{"formula": "Nb₄Mn₃Fe", "sg": "Pmmm", "case": "neutral interstitial hydrogen atom, 32 atoms per supercell", "xc": "r²SCAN", "average DOS within approximately ±0.4 eV of the Fermi level [states/eV per atom]": 0.519, "near-EF spin polarization [%]": 22.86, "net spin magnetisation per cell [μB]": 5.351, "largest on-site spin moment [μB]": 1.909}
{"formula": "permingeatite (Cu₃SbSe₄)", "case": "tantalum at the copper position (site 2 of 2), 1 of 12 replaced", "xc": "HSE", "average DOS within approximately ±0.4 eV of the Fermi level [states/eV per atom]": 0.246}
{"formula": "Cu₄Zn₈Sn", "sg": "C2/m", "case": "cadmium at the zinc position (14-fold site), 1 of 16 replaced", "xc": "HSE", "average DOS within approximately ±0.4 eV of the Fermi level [states/eV per atom]": 0.250}
{"formula": "Sn₆Se₅", "sg": "C2/m", "xc": "r²SCAN", "average DOS within approximately ±0.4 eV of the Fermi level [states/eV per atom]": 0.322}
{"formula": "HfAuAl", "sg": "P6̄m2", "xc": "WC", "remark": "doubtful", "average DOS within approximately ±0.4 eV of the Fermi level [states/eV per atom]": 0.501}
{"formula": "LaPtBN", "sg": "P4/nmm", "case": "yttrium at the lanthanum position, 1 of 8 replaced", "xc": "r²SCAN", "average DOS within approximately ±0.4 eV of the Fermi level [states/eV per atom]": 0.277}
{"formula": "Ba₂Au₃Zn₄Ge", "sg": "P4̄m2", "xc": "GGA-PBEsol", "average DOS within approximately ±0.4 eV of the Fermi level [states/eV per atom]": 0.467}
{"formula": "TaCoAl₅", "sg": "P4/mmm", "case": "neutral vacant tantalum site, 28 atoms per supercell", "xc": "r²SCAN", "average DOS within approximately ±0.4 eV of the Fermi level [states/eV per atom]": 0.360}
{"formula": "SnSi₆C₄Ge₃", "sg": "Cm", "case": "neutral vacant carbon site (site 1 of 4), 42 atoms per supercell", "xc": "HSE", "remark": "doubtful: a label or description may not fit the structure that was computed", "average DOS within approximately ±0.4 eV of the Fermi level [states/eV per atom]": 0.142}
{"formula": "Nb6WPd", "sg": "I4/mmm", "case": "Zr substituting for Nb (next to 12 Nb, 1 Pd and 1 W), 1 in 24", "xc": "r²SCAN", "average DOS within approximately ±0.4 eV of the Fermi level [states/eV per atom]": 0.813}
{"formula": "ZrTiSe₃Te", "sg": "Pm", "case": "neutral vacant selenium site (site 3 of 6), 24 atoms per supercell", "xc": "HSE06+D3(BJ)", "average DOS within approximately ±0.4 eV of the Fermi level [states/eV per atom]": 0.326}
{"formula": "Pt₂GeSi", "sg": "Pmc2₁", "case": "neutral vacant platinum site (site 3 of 4), 32 atoms per supercell", "xc": "rev-vdW-DF2", "average DOS within approximately ±0.4 eV of the Fermi level [states/eV per atom]": 0.275}
{"formula": "ScAl₂Si", "sg": "I4̄m2", "xc": "HSE", "average DOS within approximately ±0.4 eV of the Fermi level [states/eV per atom]": 0.301}
{"formula": "Zr₂WMo₃", "sg": "R3̄m", "case": "neutral vacant zirconium site, 24 atoms per supercell", "xc": "GGA-PBEsol", "average DOS within approximately ±0.4 eV of the Fermi level [states/eV per atom]": 0.823}
{"formula": "monoclinic barium bismuthate", "sg": "C2/m", "case": "molybdenum at the bismuth position (site 1 of 2), 1 of 6 replaced", "xc": "HSE", "average DOS within approximately ±0.4 eV of the Fermi level [states/eV per atom]": 0.085}
{"formula": "RuRh₃Al₄", "sg": "Pmmm", "case": "neutral interstitial oxygen atom, 32 atoms per supercell", "xc": "HSE", "average DOS within approximately ±0.4 eV of the Fermi level [states/eV per atom]": 0.185}
{"formula": "Cu₃Sn", "sg": "P6₃/mmc", "case": "titanium at the tin position, 1 of 6 replaced", "xc": "r²SCAN", "average DOS within approximately ±0.4 eV of the Fermi level [states/eV per atom]": 0.338}
{"formula": "Ba₄In₂Te₃Se₅", "sg": "P1", "xc": "TASK", "average DOS within approximately ±0.4 eV of the Fermi level [states/eV per atom]": 0.066}
{"formula": "SrAgAl6", "sg": "P4/mmm", "xc": "r²SCAN+SOC", "average DOS within approximately ±0.4 eV of the Fermi level [states/eV per atom]": 0.256}
{"formula": "YAu₃Ga₂", "sg": "P1̄", "case": "neutral vacant gallium site (next to 5 Au), 24 atoms per supercell", "xc": "DFT-LDA", "average DOS within approximately ±0.4 eV of the Fermi level [states/eV per atom]": 0.401}
{"formula": "MnIr₃", "sg": "I4/mmm", "xc": "GGA-PBEsol", "average DOS within approximately ±0.4 eV of the Fermi level [states/eV per atom]": 0.898, "largest on-site spin moment [μB]": 2.463}
{"formula": "Zr5TaAsN5", "sg": "Cm", "case": "close pair", "xc": "r²SCAN+SOC", "average DOS within approximately ±0.4 eV of the Fermi level [states/eV per atom]": 0.325}
{"formula": "PtPd₃Au₂", "sg": "P4/mmm", "case": "neutral palladium-on-gold antisite, 24 atoms per supercell", "xc": "HSE", "average DOS within approximately ±0.4 eV of the Fermi level [states/eV per atom]": 0.801}
{"formula": "Sc₆SnGeN", "sg": "F4̄3m", "xc": "r²SCAN", "average DOS within approximately ±0.4 eV of the Fermi level [states/eV per atom]": 1.013, "energy of mixing ΔE_mix (reference states: Sc₆Sn₂N and Sc₆Ge₂N, both in space group Fm3̄m) [meV atom⁻¹]": 9.818}